DFT results

Task: estimate the r²SCAN+rVV10 result for Sr2CaICl5 [Pca21, #29].
Answer: lowest optical vibration at Γ 23 cm⁻¹, highest vibration at Γ, with the longitudinal shift 270 cm⁻¹ and mean frequency of the polar vibrations 57 cm⁻¹

Q: What does Boltzmann equation in r²SCAN, with Si's mass set to 72.6 give for LiSi2As3 [Cc, #9] (temperature: 300, grain: 50, mass of: Si, mass: 72.6)?
A: The mean lattice thermal conductivity at 300 K by the Boltzmann equation in r2SCAN, with one element's mass changed is 12.36 W/(m K), the lattice thermal conductivity in its best direction at 300 K by the Boltzmann equation in r2SCAN, with one element's mass changed is 14.01 W/(m K), the lattice thermal conductivity in its worst direction at 300 K by the Boltzmann equation in r2SCAN, with one element's mass changed is 11.14 W/(m K), the ratio of the best direction's lattice thermal conductivity to the worst's at 300 K by the Boltzmann equation in r2SCAN, with one element's mass changed is 1.26, the mean lattice thermal conductivity with one isotope of each element at 300 K by the Boltzmann equation in r2SCAN, with one element's mass changed is 12.45 W/(m K) and the mean width of the phonons, as a share of their frequency, at 300 K by the Boltzmann equation in r2SCAN, with one element's mass changed is 0.6 %.

Q: What does r²SCAN with independent particles and HSE06's gap give for CsLuF4 [Cmcm, #63] (gap: HSE06, wavelength: 589, thickness: 500)?
A: The electronic permittivity by independent particles is 2.07.

Task: estimate the DFT-r2SCAN result for AgMo6S8 [R-3, #148].
Answer: spin polarisation of the current, negative for the minority spin 0.0 %, lowest plasma frequency of any direction 1.60 eV, highest plasma frequency of any direction 1.94 eV, resistivity times mean free path 35.9 10⁻¹⁶ Ω m², resistivity times mean free path, along the best axis 29.7 10⁻¹⁶ Ω m² and resistivity times mean free path, along the worst axis 40.1 10⁻¹⁶ Ω m²

Task: estimate the DFT-r2SCAN result for MgZnSi [F-43m, #216].
Answer: volume 18 Å³/atom

Q: What does PET-OMAD, anharmonic (SCPH) (on a structure that the potential relaxed and DFT didn't) give for cubic RbGeBr3 [Pm-3m] (temperature: 300)?
A: The lowest static frequency in the superlattice at 300 K by SCPH in a learned potential is -9 cm⁻¹, the static frequency of the softest mode that doubles the cell at 300 K by SCPH in a learned potential is -9 cm⁻¹, the static frequency of the lowest optical mode at Γ, if it's polar, at 300 K by SCPH in a learned potential is 31 cm⁻¹, the anharmonicity σ at 300 K by SCPH in a learned potential is 0.56 and the temperature from which it is stable by SCPH in a learned potential is 420 K.

Task: estimate the r²SCAN+rVV10, averaged at 300 K result for Mn3SeS2 [Imm2, #44].
Answer: mean hole mass 1.55 mₑ

Task: estimate the DFT-PBE result for PdO2 [R-3m].
Answer: energy of formation -0.4 eV/atom

Task: estimate the DFT-r2SCAN result for CdHf(CN2)3 [P-6c2].
Answer: density 4.19 g/cm³, energy above competing phases 62 meV/atom and cohesive energy 5.72 eV/atom

Task: estimate the r²SCAN, from the Fermi surface result for La2H2Se [P-3m1, #164].
Answer: mean plasma frequency 2.74 eV

Task: estimate the DFT-r2SCAN result for Cs2NaSbS4 [I-42m, #121].
Answer: electronic permittivity 3.76

Q: What does DFT-PBE give for NaZrIn2 [P4/mmm]?
A: The energy of formation is -0.2 eV/atom.

Task: estimate the r²SCAN, for the best-conducting or the mean polarisation result for CaTl2Pb [P4mm, #99].
Answer: energy of the lowest plasmon for the best-conducting or the mean polarisation 11.24 eV

Q: What does DFT-HSE06 give for Cs2WO4 [Pnma, #62]?
A: The theoretical band gap is 6.4 eV.

Q: What does PBEsol, harmonic give for NaCl-type SnP?
A: The lowest optical phonon at Γ (negative if imaginary) by PBEsol is 140 cm⁻¹, the highest phonon at Γ without the LO shift by PBEsol is 140 cm⁻¹, the lowest phonon among the waves that double the cell (negative if imaginary) by PBEsol is 61 cm⁻¹, the most imaginary phonon (negative, or 0 if there is none) by PBEsol is 0 cm⁻¹, the top of the phonon spectrum by PBEsol is 257 cm⁻¹ and the mean phonon frequency by PBEsol is 155 cm⁻¹.

Q: What does r²SCAN with independent particles and optB86b-vdW's gap give for alpha-SnO [P4/nmm]?
A: The electronic permittivity by independent particles is 7.80 and the spread of the onset of absorption between polarisations is 0.10 eV.

Q: What does r²SCAN+U give for NiCo2MnO6 [R3]?
A: The density is 6.03 g/cm³ and the energy above competing phases is 59 meV/atom.

Task: estimate the r²SCAN+rVV10 with independent particles and r²SCAN+rVV10's gap result for sphalerite ZnTe.
Answer: electronic permittivity by independent particles 8.10 and spread of the onset of absorption between polarisations 0.00 eV
Experiment gives ZnTe (F-43m) an electronic permittivity of 7.28 (sphalerite).

Q: What does DFT-r2SCAN give for LiCu3S8 [P-4, #81]?
A: The width of the hyperbolic range of photon energy is 0.00 eV, the chroma C* is 24, the lightness L* is 57, the redness a* is 11, the yellowness b* is 21 and the share of sunlight that a flat surface absorbs is 68 %.

Task: estimate the r²SCAN+rVV10 result for Ba4N2Te [P2/m, #10].
Answer: energy of formation -1.0 eV/atom

Task: estimate the DFT-HSE06 result for elpasolite Cs2NaLaCl6.
Answer: theoretical least direct gap 6.52 eV

Q: What does r²SCAN+rVV10, from the Fermi surface give for Li4PdPt3 [P-6m2, #187]?
A: The mean plasma frequency is 6.93 eV.

Task: estimate the DFT-r2SCAN result for CaPdIn [P-62m, #189].
Answer: net moment 0.0 μB/atom

Task: estimate the DFT-HSE06 result for LaBeO(BO3) [P21/c, #14].
Answer: theoretical band gap 6.7 eV